Simulation summary

Q: What does RPBE on rescaled r2SCAN geometries give for a free-standing (100) nanofilm (thickness 1.42 nm) of cubic Mo3Al (Pm-3n) (11 atomic layers, both faces Al/Mo-terminated)?
A: The DOS at EF is 0.601 states/(eV atom).